First-principles data

Crystal & Symmetry & Theory & Result \\
\hline
Ag8CaZn4 & I4/mmm, No. 139 & r2SCAN meta-GGA & mean Bader charge (Ca) 1.44 e; mean Bader charge (Ag) -0.26 e; mean Bader charge (Zn) 0.15 e \\
AuSeBr & Pnma & r2SCAN+rVV10 & mean Bader basin volume (Au) 21.5 Å³; mean Bader basin volume (Se) 24.5 Å³; mean Bader basin volume (Br) 31.6 Å³ \\
Sr2Au3Zn & Fmmm & r2SCAN meta-GGA & energy of formation -0.71 eV/atom \\
N6Ti5Zn & C2/m, No. 12 & r2SCAN meta-GGA & unscreened plasma energy of free electrons 4.87 eV; least unscreened plasma energy over polarisations 3.84 eV; lowest plasmon 2.14 eV; width of clear window above plasmon 0.00 eV; plasmonic quality −ε1/ε2 at 633 nm 0.81; sunlight absorbed by an opaque piece 43 % \\
ZrTiZn2 & P4/mmm & r2SCAN meta-GGA & colour CIELAB (L*) 78; colour CIELAB (a*) 3; colour CIELAB (b*) 2; colour CIELAB (C*) 3 \\
C16H13BrFN3O2S & P-1 & r2SCAN with spin–orbit coupling & valence spin splitting 0.00 meV; valence spin splitting coefficient α 0.00 eV Å; conduction spin splitting 0.00 meV; conduction spin splitting coefficient α 0.00 eV Å \\
As2Cs2KY & Ibam, No. 72 & r2SCAN with spin–orbit coupling & r2SCAN gap with the coupling 1.69 eV \\
F6MoV & Fm-3m, No. 225 & r2SCAN+U & site moments (V) -1.52 μB; site moments (Mo) 1.74 μB \\
AgF5Si & C2/c, No. 15 & r2SCAN meta-GGA & mean Bader basin volume (Ag) 20.2 Å³; mean Bader basin volume (Si) 2.3 Å³; mean Bader basin volume (F) 13.6 Å³ \\
HfZr3Ru4 & Pmmm & r2SCAN meta-GGA & mean Bader basin volume (Hf) 13.1 Å³; mean Bader basin volume (Zr) 12.9 Å³; mean Bader basin volume (Ru) 21.4 Å³ \\
BaCa2O8V2 & R-3m, No. 166 & r2SCAN meta-GGA & nearest neighbours (V–O) 1.71 Å; nearest neighbours (Ca–O) 2.39 Å; nearest neighbours (Ba–O) 2.66 Å \\
ordered Zr0.75Ti0.25Bi & Pmmn, No. 59 & r2SCAN+rVV10 & mean Bader charge (Zr) 1.20 e; mean Bader charge (Ti) 1.08 e; mean Bader charge (Bi) -1.17 e \\
Br6CrTi & C2/c, No. 15 & r2SCAN+U+rVV10 & mean spins with what they induce (Cr) 3 μB; mean spins with what they induce (Ti) 1 μB \\
FeO8P2Tl & C2/m, No. 12 & r2SCAN+U & mean spins with what they induce (Fe) 5 μB \\
AgAu6Cr & P4/mmm, No. 123 & r2SCAN meta-GGA & resistivity times mean free path along worst axis 14.7 ×10⁻¹⁶ Ω m²; spin polarisation of current -14 % \\
Bi2O12S3 & P2_1/c, No. 14 & r2SCAN with spin–orbit coupling & valence spin splitting 0.00 meV; valence spin splitting coefficient α 0.00 eV Å; conduction spin splitting 0.00 meV; conduction spin splitting coefficient α 0.00 eV Å \\
Co4Fe3Ge2 & P-3m1, No. 164 & r2SCAN meta-GGA & log moment slope with log volume 0.81; hydrostatic bulk modulus 182 GPa \\
HfIrIn & P-62m & r2SCAN meta-GGA & resistivity times mean free path along worst axis 48.9 ×10⁻¹⁶ Ω m²; spin polarisation of current 13 % \\
Sc6RhIr5 & Cmmm & r2SCAN meta-GGA & resistivity times mean free path along worst axis 29.7 ×10⁻¹⁶ Ω m² \\
Lu4(Te4O10)(SO4)4 & P-1 & r2SCAN meta-GGA & elastic constant (C11) 71.3 GPa; elastic constant (C12) 37.3 GPa; elastic constant (C13) -8.2 GPa; elastic constant (C22) 76.6 GPa; elastic constant (C23) 2.6 GPa; elastic constant (C33) 94.1 GPa \\
CaGaS4Sc & Imma, No. 74 & HSE06 hybrid DFT & calculated least direct gap 1.05 eV; calculated band gap with spin-orbit coupling 1.05 eV \\
Tl3U3NpS8 & R-3m & r2SCAN+rVV10 & states at Fermi level with spin-orbit coupling 0.36 per eV per atom \\
AuS4Ti2 & Fd-3m, No. 227 & r2SCAN meta-GGA & sizes of spin moments (with spin-orbit coupling, Ti) 0.35 μB; net spin moment (with spin-orbit coupling) 0.80 μB per formula unit \\
Bi4Pt & C2/c, No. 15 & r2SCAN+rVV10 & reflectance (450 nm) 61 %; reflectance (550 nm) 58 %; reflectance (633 nm) 58 %; reflectance (650 nm) 58 % \\